First-principles data

Formula & Space group & Case & Method & Lowest zone-centre optic mode frequency (negative when imaginary) [cm⁻¹] \\
\hline
Al2PSb & R3m & -1% biaxial strain in the (0001) plane & DFT-LDA & 73.68 \\